DFT results

w-BN by PBE => unit-cell parameter a 2.552 angstrom, unit-cell parameter c 4.220 angstrom, volumetric mass density 3.462 g cm⁻³, mean nearest-neighbor separation 1.566 angstrom, minimum first-shell distance around N 1.566 angstrom, distance from nitrogen to the furthest atom in its first coordination sphere 1.581 angstrom [measured: a = 2.55 Å (wurtzite, 300 K), density = 3.48 g/cm³ (wurtzite, 300 K)]
AlInZn3O6 (R3m, no. 160), under 6 GPa pressure by PBEsol => unit-cell parameter a 3.253 angstrom, unit-cell parameter c 41.25 angstrom, volumetric mass density 5.719 g cm⁻³, mean nearest-neighbor separation 1.951 angstrom, minimum first-shell distance around In 1.917 angstrom, distance from indium to the furthest atom in its first coordination sphere 1.917 angstrom
AlSn (P-6m2), -4.5% uniaxial strain along [0001] by PBE => unit-cell parameter a 4.319 angstrom, unit-cell parameter c 3.074 angstrom, volumetric mass density 4.872 g cm⁻³, mean nearest-neighbor separation 2.929 angstrom, minimum first-shell distance around Al 2.929 angstrom, distance from aluminum to the furthest atom in its first coordination sphere 3.074 angstrom
Zr3HfO8 (Amm2, no. 38), -1% (010) biaxial strain by r2SCAN => unit-cell parameter a 3.557 angstrom, unit-cell parameter b 7.240 angstrom, unit-cell parameter c 10.32 angstrom, volumetric mass density 7.248 g cm⁻³, mean nearest-neighbor separation 2.068 angstrom, minimum first-shell distance around O 2.052 angstrom
Mn3Cr4YO12 (Im-3, no. 204) by PBE+U => unit-cell parameter a 7.479 angstrom
TaW3S4Se4 (P3m1, no. 156) by PBE+D3(BJ) => unit-cell parameter a 3.252 angstrom, unit-cell parameter c 24.82 angstrom, volumetric mass density 8.597 g cm⁻³, mean nearest-neighbor separation 2.476 angstrom, minimum first-shell distance around S 2.419 angstrom, distance from sulfur to the furthest atom in its first coordination sphere 2.441 angstrom
BAlP2 (P-4m2) by PBEsol => unit-cell parameter a 3.472 angstrom, unit-cell parameter c 5.221 angstrom, volumetric mass density 2.631 g cm⁻³, mean nearest-neighbor separation 2.112 angstrom, minimum first-shell distance around Al 2.315 angstrom, distance from aluminum to the furthest atom in its first coordination sphere 2.315 angstrom
SnSi3C4 (P3m1, no. 156) by PBE => unit-cell parameter a 3.217 angstrom, unit-cell parameter c 10.61 angstrom, volumetric mass density 4.383 g cm⁻³, mean nearest-neighbor separation 1.918 angstrom, minimum first-shell distance around Si 1.859 angstrom, distance from silicon to the furthest atom in its first coordination sphere 1.957 angstrom